Simulation summary

- monoclinic HfO2 (P21/c), F on O's site next to interstitial H, on the O site with 3 Hf neighbours at a mean 2.08 Å, net spin 1 μB at charge -1 and 0 μB at charge -2, in a metastable form at charge -2: HSE06 (remark: one charge is never the lowest (negative U); one charge would lose its carrier to a band; such barriers missed their lab check, and real ones can be far lower) classical electron-capture energy barrier from the crossing of the configuration-coordinate curves, initial charge -1 0.20 eV
- a single Mo adatom on Ru(0001) with Pb in a quarter of its top layer: PBEsol (remark: the same calculation in r2SCAN+rVV10 missed its lab check on metal adatoms; the added element's arrangement is assumed; one such structure, met by chance) adsorption energy from the free atom, once it has entered or rearranged the surface -7.863 eV
- gaseous AlO2, name: aluminium dioxide: ωB97M-V//ωB97X-D3(BJ) weight of O-centered 2p orbitals in the vertical-ionization hole orbital 89 %, weight of Al-centered 3p orbitals in the vertical-ionization hole orbital 9 %, root-mean-square radius of the orbital emptied on vertical ionisation 1.1 Å
- rutile-type TiO2, (111) film at -0.5% biaxial strain, space group C2/m: r2SCAN+rVV10 (remark: not checked against measurements) VBM O fraction 0.97, Ti contribution to the conduction band minimum 0.97
- tetragonal (P42/nmc) HfO2 with Mg on 3.12% of the cation sites and compensating vacancies on 1.56% of the O sites, clamped to the polar phase's (111) plane at +2% biaxial strain, in its own lowest orientation, one quasi-random Hf31MgO63 cell: PBEsol (remark: not checked against measurements; the tetragonal cell is distorted, and is tetragonal only on average) average high-frequency dielectric constant ε∞ 5.00
- β-Si3N4(0001) with mixed OH/NH termination (6.0 and 6.0 groups per nm², respectively), MoO2Br2 adsorbed, 1.50 nm² cell: optB88-vdW//r2SCAN+rVV10 (remark: not checked against measurements; the slab has a lower form) molecular adsorption energy (negative if bound) -0.83 eV
- tetragonal BaTiO3 (P4mm), Sb on Ti's site: r2SCAN with HSE06 band edges + a hydrogenic model with r2SCAN's band mass (remark: the perfect host is probably unstable at 0 K; the host's gap is unsure; this method missed its lab check) trap level Et − Ev (+1/0) 3.31 eV, trap depth Ec − Et (+1/0) 0.00 eV
- perovskite polymorph of PbTiO3, (001) film at +2% biaxial strain, space group Amm2, pseudocubic axes a ≤ b: LDA (remark: the same calculation in r2SCAN+rVV10 missed its lab check; the cell is polar, so this may be a frozen ferroelectric's response; r2SCAN+rVV10 missed a lab check of how strain shifts anatase's soft mode) frequency of the a-polarised soft phonon 45 cm⁻¹, wavenumber of the soft transverse optical phonon polarised along b 45 cm⁻¹, soft-mode wavenumber along c 69 cm⁻¹, soft-mode dielectric strength normalised to the sum over all polar phonons (E ∥ a) 0.89, soft-mode fraction of the ionic dielectric constant along b 0.89, relative contribution of the soft mode to the lattice dielectric constant along c 0.77